DFT results

## magnesium tetraboride (MgB<sub>4</sub>) (Pnma, #62), (001) face, 7.4 Å thin film
r2SCAN meta-GGA results
surface energy γ: 2.35 J/m^2

## dititanium carbide (Ti<sub>2</sub>C) (Pnma, #62), (100) face, 5.0 Å thin film
DFT (PBEsol) results
surface energy γ: 2.75 J/m^2

## TaGe (tantalum germanide) (P2<sub>1</sub>3, #198), (001) face, 12.7 Å thin film
HSE12 results
remark: doubtful: it includes the strain energy of another functional's geometry
surface energy γ: 2.17 J/m^2

## CaMgAuIn (Cmc21), (110) surface, 8.2 Å film
r2SCAN meta-GGA results
surface energy γ: 1.02 J/m^2

## PtAgCu<sub>2</sub> intermetallic (P4/mmm, #123), (110) face, 7.9 Å thin film
DFT-LDA results
remark: doubtful: it includes the strain energy of another functional's geometry
surface energy γ: 1.89 J/m^2

## LiCaGaN<sub>2</sub> (lithium calcium gallium nitride) (P2<sub>1</sub>/c, #14), (010) face, 13.8 Å thin film
DFT (PBEsol) results
surface energy γ: 1.40 J/m^2

## Ti<sub>2</sub>Ru<sub>3</sub>Al intermetallic (P4/mmm, #123), (101) face, 8.6 Å thin film
DFT-LDA results
remark: doubtful: it includes the strain energy of another functional's geometry
surface energy γ: 3.19 J/m^2

## Au4CuGa (Cmmm), (100) surface, 8.3 Å film
HSE06 hybrid DFT results
remark: doubtful: it includes the strain energy of another functional's geometry
surface energy γ: 0.93 J/m^2

## ordered Cd<sub>0.2</sub>Zn<sub>0.8</sub>S<sub>0.4</sub>Se<sub>0.6</sub> (Imm2, #44), (100) face, 3.9 Å thin film
PET-OMat-S (machine-learned potential) results
surface energy γ: 0.25 J/m^2

## RbBr<sub>2</sub>Cl (Cm, #8), (010) face, 7.7 Å thin film
DFT-LDA results
remark: doubtful: it includes the strain energy of another functional's geometry
surface energy γ: 0.16 J/m^2

## SbAs<sub>2</sub>Se<sub>6</sub> (C2/c, #15), (010) face, 10.4 Å thin film
r2SCAN meta-GGA results
remark: doubtful: it includes the strain energy of another functional's geometry
surface energy γ: 0.13 J/m^2

## orthorhombic perovskite neodymium scandium oxide, (100) face, 5.7 Å thin film
MACE-MPA-0 (machine-learned potential) results
surface energy γ: 1.11 J/m^2

## Cr<sub>3</sub>Si<sub>4</sub> (chromium silicide) (I4/mmm, #139), (110) face, 4.3 Å thin film
PET-OMat-S (machine-learned potential) results
surface energy γ: 1.72 J/m^2

## Y<sub>4</sub>Ag<sub>3</sub>Zn intermetallic (P4/mmm, #123), (110) face, 10.1 Å thin film
PET-OMat-S (machine-learned potential) results
surface energy γ: 0.87 J/m^2

## ordered InP<sub>0.5</sub>Sb<sub>0.5</sub> (P2<sub>1</sub>/m, #11), (001) face, 10.8 Å thin film
HSE06 hybrid DFT results
remark: doubtful: it includes the strain energy of another functional's geometry
surface energy γ: 0.24 J/m^2

## Hf2ZnIn (P4/mmm), (110) surface, 10.7 Å film
DFT-LDA results
surface energy γ: 1.75 J/m^2

## Y<sub>3</sub>InS (yttrium indium sulfide) (Cmcm, #63), (100) face, 3.9 Å thin film
DFT (PBEsol) results
surface energy γ: 1.23 J/m^2

## Sc2SbTe (P63/mmc), (11-20) surface, 8.2 Å film
HSE12s results
remark: doubtful: it includes the strain energy of another functional's geometry
surface energy γ: 0.91 J/m^2

## Pd4Te (P-421c), (110) surface, 15.2 Å film
HISS results
remark: doubtful: it includes the strain energy of another functional's geometry
surface energy γ: 1.24 J/m^2

## Au<sub>5</sub>Cu intermetallic (Cmmm, #65), (010) face, 12.2 Å thin film
DFT (PBEsol) results
surface energy γ: 1.11 J/m^2

## CrPd<sub>4</sub>Au<sub>4</sub> intermetallic (I4/mmm, #139), (110) face, 11.9 Å thin film
HSE06 hybrid DFT results
remark: not the ground state; doubtful: it includes the strain energy of another functional's geometry
surface energy γ: 1.01 J/m^2

## Ca<sub>3</sub>Mg<sub>4</sub>Y<sub>2</sub> intermetallic (P-3m1, #164), (10-10) face, 9.5 Å thin film
HSE06 hybrid DFT results
remark: doubtful: it includes the strain energy of another functional's geometry
surface energy γ: 0.85 J/m^2

## ScAu<sub>4</sub> intermetallic (I4/m, #87), (001) face, 8.1 Å thin film
optB86b-vdW results
remark: doubtful: it includes the strain energy of another functional's geometry
surface energy γ: 1.63 J/m^2

## MgAg2SiSSe3 (Cm), (010) surface, 8.1 Å film
DFT (PBEsol) results
surface energy γ: 0.44 J/m^2

## TiTa<sub>5</sub> intermetallic (P2<sub>1</sub>/m, #11), (100) face, 10.7 Å thin film
r2SCAN meta-GGA results
surface energy γ: 2.87 J/m^2

## Al<sub>4</sub>NP<sub>3</sub> (R3m, #160), (11-20) face, 3.7 Å thin film
DFT-LDA results
remark: doubtful: it includes the strain energy of another functional's geometry
surface energy γ: 0.62 J/m^2

## CaCo<sub>2</sub>BP (I4mm, #107), (100) face, 7.2 Å thin film
DFT-LDA results
remark: doubtful: it includes the strain energy of another functional's geometry
surface energy γ: 2.13 J/m^2

## tetragonal YC2 (I4/mmm), (001) surface, 6.1 Å film
DFT (PBEsol) results
surface energy γ: 1.14 J/m^2

## Ba<sub>6</sub>Pd<sub>2</sub>Zn intermetallic (P-31m, #162), (11-20) face, 7.9 Å thin film
HISS results
remark: doubtful: it includes the strain energy of another functional's geometry
surface energy γ: 0.42 J/m^2

## CoNi<sub>2</sub>Al<sub>4</sub> intermetallic (R-3m, #166), (0001) face, 19.4 Å thin film
HISS results
remark: doubtful: it includes the strain energy of another functional's geometry
surface energy γ: 1.83 J/m^2

## Hf<sub>5</sub>Se<sub>4</sub> (hafnium selenide) (I4/m, #87), (110) face, 14.6 Å thin film
PET-MAD-S 1.6 (machine-learned potential) results
surface energy γ: 0.71 J/m^2

## CoPd2Ni (R3m), (11-20) surface, 5.3 Å film
r2SCAN meta-GGA results
surface energy γ: 1.79 J/m^2